Computed values

## Nb1 Sn2 Ti1 (Pm)
DFT (r2SCAN) results
atomic volume: 20.3 Å³/atom

## NaTiHg (P4/nmm)
DFT (r2SCAN) results
atomic volume: 23.8 Å³/atom

## B1 N2 Ti1 (C2/c)
DFT (r2SCAN) results
remark: the magnetic order is undecided
max. atomic moment: 0.66 Bohr magnetons
μ_0M: 0.30 T
abs(P(E_F)): 52 %
energy gain of the FM state over the most stable alternative spin configuration: 1 meV per magnetic atom

## N6 Ta1 Ti2 V1 (P-4m2)
DFT (r2SCAN) results
atomic volume: 10.7 Å³/atom

## K2NiF4-type Ca₂SiO₄
DFT (r2SCAN) results
calculated minimum direct band gap: 5.72 eV

## ScTi4P5 (P63/mmc)
r²SCAN+rVV10 results
mass density: 4.07 g/cm^3
signed distance to the hull of all other phases (positive above): 22 meV per atom
atomization energy per atom: 5.55 eV atom⁻¹
electronic DOS g(E_F): 0.34 per eV per atom

## Mn1 Nb1 Si1(210) (Pnma)
DFT (r2SCAN) results
electron work function: 4.59 eV

## Co1 Ga1 Ge1 O5 (P-1)
r²SCAN+U results
calculated band gap E_g: 2.94 eV

## Al5 Be20 Mn3 Ni2 (C2)
DFT (r2SCAN) results
formation enthalpy: -0.25 eV atom⁻¹

## BiTeS4 (P4/nmm)
r²SCAN+rVV10 results
formation enthalpy: 0.08 eV atom⁻¹

## C1 Cl1 N1 (Pmmn)
r²SCAN+rVV10 results
mass density: 1.79 g/cm^3
signed distance to the hull of all other phases (positive above): 460 meV per atom
atomization energy per atom: 4.29 eV atom⁻¹

## Ni2 O5 Sn1 (P-3m1)
r²SCAN+U+rVV10 results
formation enthalpy: -1.04 eV atom⁻¹